DFT results

According to r2SCAN+rVV10, Au2AgZn in P4/mmm has a formation enthalpy of -0.2 eV/atom.
At the DFT-r2SCAN level, MoNi2 in P6/mmm shows a formation enthalpy of 0.0 eV/atom.
At the r2SCAN+D3(BJ)-ATM level, YAlO3 in R-3c shows a formation enthalpy of -3.7 eV/atom. Experimentally, YAlO3 (perovskite, Pnma) has a formation enthalpy of -1813.4 kJ/mol (298 K).
At the LAK level, SrSn4Se5 in Immm (remark: doubtful: it includes the strain energy of another functional's geometry) shows a formation enthalpy of -0.7 eV/atom.
At the DFT-r2SCAN level, RbLiWO4 in I-4 shows a formation enthalpy of -2.4 eV/atom.
At the DFT-r2SCAN level, LuAlSi in I41md shows a formation enthalpy of -0.5 eV/atom.
According to DFT (LDA), Rb2LiSb in Cmcm has a formation enthalpy of -0.5 eV/atom.
According to DFT-r2SCAN, Cu2Ga2Te3S in C2 has a formation enthalpy of -0.4 eV/atom.
According to DFT-PBEsol, Rb2NaInF6 in I4/m has a formation enthalpy of -2.7 eV/atom.
According to LAK, ScAuSn in P63mc (remark: doubtful: it includes the strain energy of another functional's geometry) has a formation enthalpy of -0.6 eV/atom.
At the MACE-MPA-0 (machine-learned potential) level, TiWZn4 in P4/mmm (remark: doubtful: it relaxed to a cell whose proportions differ from the given one's by over 8%) shows a formation enthalpy of 0.0 eV/atom.
According to vdW-DF2, K2NiF4-type Rb2ZnF4 in I4/mmm has a formation enthalpy of -3.0 eV/atom.
According to DFT-HSE06, GaAl5P5As in Cm has a formation enthalpy of -0.7 eV/atom.
At the DFT-HSE06 level, AlSnCu in Ima2 shows a formation enthalpy of 0.0 eV/atom.
According to DFT-PBEsol, B4PSb3 in R3m has a formation enthalpy of 0.3 eV/atom.
According to DFT-r2SCAN, Ir2CuZn5 in I4/mmm has a formation enthalpy of -0.2 eV/atom.
According to DFT-r2SCAN, ScSbO4 in P21/c has a formation enthalpy of -2.6 eV/atom.
According to r2SCAN+rVV10, TiNb2Rh3 in P4/mmm has a formation enthalpy of -0.6 eV/atom.
At the DFT-r2SCAN level, Sc2TiNbO7 in Cm shows a formation enthalpy of -3.4 eV/atom.
At the r2SCAN+SOC level, TaAu5 in P4/mmm shows a formation enthalpy of -0.1 eV/atom.
At the PET-OMAD-S (machine-learned potential) level, Ti2CSi in P63/mmc shows a formation enthalpy of -0.9 eV/atom.
At the DFT-r2SCAN level, Na2ZrSe3 in C2/m shows a formation enthalpy of -1.6 eV/atom.
At the MACE-MPA-0+D3(BJ) (machine-learned potential) level, Mg2Ge2PBiAs2 in C2 shows a formation enthalpy of -0.1 eV/atom.
At the BLYP level, K2CdSnS4 in I-42m (remark: doubtful: it includes the strain energy of another functional's geometry) shows a formation enthalpy of -0.8 eV/atom.
According to DFT-HSE06, Nb4Ti2Mo3 in P-3m1 (remark: doubtful: it includes the strain energy of another functional's geometry) has a formation enthalpy of 0.0 eV/atom.
At the MS2 level, CaHe2TiF6 in Fm-3m (remark: doubtful: it includes the strain energy of another functional's geometry) shows a formation enthalpy of -2.9 eV/atom.
According to DFT-HSE06, Tl2NaIrF6 in Fm-3m has a formation enthalpy of -2.0 eV/atom.
According to r2SCAN-L, Y2SbTe in R-3m has a formation enthalpy of -1.4 eV/atom.
At the RPA@r2SCAN level, KScSe2 in R-3m shows a formation enthalpy of -1.9 eV/atom.
According to DFT-r2SCAN, Y2Sb in P4/nmm has a formation enthalpy of -1.0 eV/atom.
At the SG4 level, CdZn4STe4 in Imm2 shows a formation enthalpy of -0.4 eV/atom.
At the DFT-PBEsol level, TaW2MoP4 in C2 shows a formation enthalpy of -0.7 eV/atom.